First-principles data

ScZr5ZnSb (C2) by r2SCAN+rVV10 -> shear modulus 40 GPa, Young's modulus 105 GPa
CuSr8Li11Na4Si8O32 (#82) by the study of doping limits (r2SCAN, against HSE06's band edges) -> p-type doping limit above the VBM -0.97 eV, n-type dopability limit below the conduction-band minimum (CBM) 3.50 eV